alpha-quartz GeO₂, B substituting for Ge (B_Ge), C2 geometry, q = -1
functional: HSE06 at r²SCAN's lattice
⟨d(B–O)⟩ over 4 O neighbors of the defect B: 1.477 Å